formula	space group	method	mean distance from the C site to its 4 nearest neighbours [Å]
CSi7	Cm	DFT-r2SCAN	2.020
monoclinic CSi₂	#12	DFT-r2SCAN	1.854
monoclinic CSi₅	#10	DFT-r2SCAN	1.939
monoclinic CGe	#12	DFT-r2SCAN	1.857